Computed values

Calculations on P₂TeSe₆ [No. 146] with r²SCAN+SOC (remark: The undoped crystal's own electrons and holes change the coefficient by 10 μV/K or more up to 10¹⁸ per cm³ at 900 K, and the second set's often at heavier doping and lower temperature too. Those values hang on the gap, and on giving electrons and holes the same relaxation time. r2SCAN usually makes a gap too narrow. HSE06 gives these bands a gap of 1.58 eV) yield an undoped thermopower S at 600 K with relaxation time inversely proportional to the DOS of 88 μV K⁻¹.
Calculations on the 197Au Mössbauer spectrum of Ca₂Au₂Al [No. 15] with r2SCAN meta-GGA yield an Au Mössbauer ΔE_Q of 2.84 mm/s, an electric field gradient V_zz at Au of 26.8 ×10²¹ V/m² and an EFG asymmetry parameter η at the Au site of 0.03.
Calculations on Ba₂TbNbO₆ [No. 87] with r2SCAN meta-GGA yield a polaronic electron mass of 2.1 m_e.
With HSE06+SOC, we obtain for electrons in the conduction band of antifluorite Mg₂Pb a S (300 K, doping 1e+18 cm⁻³) of -45 μV K⁻¹, a S (300 K, doping 1e+19 cm⁻³) of -47 μV K⁻¹, a S (300 K, doping 1e+20 cm⁻³) of -58 μV K⁻¹ and a S (300 K, doping 1e+21 cm⁻³) of -40 μV K⁻¹.
With HSE06 hybrid DFT, we obtain for Ni on the Hf site (Ni_Hf) in KAgHfTe₂Se [No. 11] (remark: further charges may be stable) an ε(-/2-) − E_v of 0.18 eV and an E_c − ε(-/2-) of 0.44 eV.
With r²SCAN shifted to the HSE06 gap, we obtain for BaSr₂RhO₅ [No. 71] a n at 589 nm of 1.82.
With r²SCAN+U, we obtain for delafossite AgCrO2 [R-3m] a calculated E_g of 2.0 eV. When it is measured, the band gap is 1.68 eV.
With r2SCAN meta-GGA, we obtain for La₂PtAl [No. 38] an electric field gradient V_zz at Pt of -26.3 ×10²¹ V/m² and an EFG asymmetry parameter η at the Pt site of 0.67.
With r²SCAN+SOC, we obtain for La₂VZnN [No. 123] a magneto-crystalline anisotropy energy density K_MCA of 0.33 MJ/m³ and a magneto-crystalline anisotropy energy E_MCA of 0.22 meV per magnetic atom.
Calculations on interstitial H in anti-Ruddlesden-Popper Ca4Sb2O [I4/mmm] with DD-RSH-CAM yield an ε(+/-) − E_v of 0.72 eV and an E_c − ε(+/-) of 1.01 eV.
With r2SCAN meta-GGA, we obtain for Mn₂Co₂NiPtGa₂ [No. 115] an electric field gradient V_zz at Pt of 1.25 ×10²¹ V/m² and an EFG asymmetry parameter η at the Pt site of 0.00.
Calculations on C₃₀H₁₆N₄ [No. 2] with r²SCAN+rVV10 shifted to the HSE06 gap yield a n at 589 nm of 2.63.
With r²SCAN+SOC, we obtain for Mn3Ga4 [C2/m] a magneto-crystalline anisotropy energy density K_MCA of 0.032 MJ/m³ and a magneto-crystalline anisotropy energy E_MCA of 0.0073 meV per magnetic atom.
With r2SCAN meta-GGA, we obtain for Ca₂GaIrO₆ [No. 12] a calculated band-gap energy (incl. SOC) of 0.10 eV.
Calculations on the 193Ir Mössbauer spectrum of NaMgIrO₄ [No. 74] with r2SCAN meta-GGA yield an Ir Mössbauer ΔE_Q of 1.41 mm/s, an electric field gradient V_zz at Ir of 8.59 ×10²¹ V/m² and an EFG asymmetry parameter η at the Ir site of 0.65.
Calculations on Ba₂Au₂Sn [No. 15] with r2SCAN meta-GGA yield an electric field gradient V_zz at Au of 43.6 ×10²¹ V/m² and an EFG asymmetry parameter η at the Au site of 0.46.
With r²SCAN+rVV10, we obtain for Rb₂Te₂Se₃ [No. 12] a luminous transmittance of a 10 nm thick film of 43 %.
Calculations on V2CrZn [P4/mmm] with r2SCAN meta-GGA (remark: The state that began with all its spins parallel has lost its moments, and lies 8.9 meV per spin above this order in r2SCAN, which is far less than parallel spins do in the model. So its spins don't follow the model, and none of these values can be relied on) yield a mean spins by Hirshfeld partitioning (V) of 0.67 μB.
Calculations on Hf₅Fe₄Ir [No. 123] with r²SCAN+SOC yield a magneto-crystalline anisotropy energy density K_MCA of 0.55 MJ/m³ and a magneto-crystalline anisotropy energy E_MCA of 0.14 meV per magnetic atom.
Calculations on M-type TbTaO₄ with r2SCAN meta-GGA yield an effective mass of the hole polaron of 6.9 m_e.
With r2SCAN meta-GGA, we obtain for the 189Os Mössbauer spectrum of LaOsGeSi [No. 11] an isomer shift δ at the Os site referred to the iridium-189 source of 0.04 mm/s, an e²qQ for Os of -7.48 mm/s, an electric field gradient V_zz at Os of -10.5 ×10²¹ V/m² and an EFG asymmetry parameter η at the Os site of 0.62.
With r2SCAN meta-GGA, we obtain for Y₃NiIr₂Al₃ [No. 189] an electric field gradient V_zz at Ir of 27.0 ×10²¹ V/m², an EFG asymmetry parameter η at the Ir site of 0.00, an unsigned quadrupole coupling constant (QCC) of Ir of 532 MHz and a highest-frequency Ir NQR line of 266 MHz.
With r²SCAN+SOC, we obtain for CaFeNiGe2 [I-4m2] a m_L(Fe) with spins along the c direction of 0.045 μ_B, a m_L(Ge) with spins along the c direction of -0.003 μ_B, a Fe orbital magnetic moment (spin quantization axis along a) of 0.067 μ_B and a Ge orbital magnetic moment (spin quantization axis along a) of 0.001 μ_B.
With r²SCAN+rVV10, we obtain for CoOs(NH3)6(SCN)6 [P-1] an electric field gradient V_zz at Os of 26.1 ×10²¹ V/m² and an EFG asymmetry parameter η at the Os site of 0.71.
With r²SCAN+SOC, we obtain for NiPd4 [I4/mmm] a magneto-crystalline anisotropy energy density K_MCA of -0.60 MJ/m³ and a magneto-crystalline anisotropy energy E_MCA of -0.26 meV per magnetic atom.
Calculations on Cs2TcIBr5 [I4mm] with r²SCAN+SOC yield a m_L(Tc) with spins along the c direction of 0.023 μ_B and a Tc orbital magnetic moment (spin quantization axis along a) of 0.053 μ_B.
Calculations on LaCuOTe [No. 129] with HSE06+SOC yield an electrical conductivity per relaxation time σ/τ of the undoped material at 900 K of 2.1e-05 ×10¹⁸ per Ω m s.
With r²SCAN+rVV10 with HSE06 band edges, we obtain for Mg on Ba's site in BaMg2P2 [P-3m1] (in the growth that favours it most) (remark: further charges may be stable) a formation energy E_f of the defect with charge +4 for a Fermi level at the top of the valence band of 1.74 eV, a formation energy E_f of the defect with charge +3 for a Fermi level at the top of the valence band of 1.08 eV and a formation energy E_f of the defect with charge +2 for a Fermi level at the top of the valence band of 0.88 eV.
With r²SCAN+SOC, we obtain for holes in HgCdOSe [No. 29] (remark: The undoped crystal's own electrons and holes change the coefficient by 10 μV/K or more up to 10²⁰ per cm³ at 300 K, up to 10²¹ at 600 K and up to 10²¹ at 900 K, and the second set's often at heavier doping and lower temperature too. Those values, of which some even have their sign reversed, hang on the overlap, and on giving electrons and holes the same relaxation time. r2SCAN can close a real gap) a S (900 K, doping 1e+20 cm⁻³) of 1 μV K⁻¹.
Calculations on TlCuHfSe₃ [No. 63] with r²SCAN+SOC (remark: The undoped crystal's own electrons and holes change the coefficient by 10 μV/K or more up to 10¹⁸ per cm³ at 600 K and up to 10¹⁹ at 900 K, and the second set's often at heavier doping and lower temperature too. Those values hang on the gap, and on giving electrons and holes the same relaxation time. r2SCAN usually makes a gap too narrow. HSE06 gives these bands a gap of 1.19 eV) yield an electrical conductivity per relaxation time σ/τ of the undoped material at room temperature of 6e-06 ×10¹⁸ per Ω m s.
With r²SCAN+rVV10, we obtain for the 197Au Mössbauer spectrum of C₂H₈AuClN₄S₂ [No. 15] an Au Mössbauer ΔE_Q of -6.32 mm/s, an electric field gradient V_zz at Au of -57.1 ×10²¹ V/m² and an EFG asymmetry parameter η at the Au site of 0.52.
Calculations on Sc₄InSiC₂ [No. 187] with r2SCAN meta-GGA yield a luminous transmittance of a 10 nm thick film of 33 %.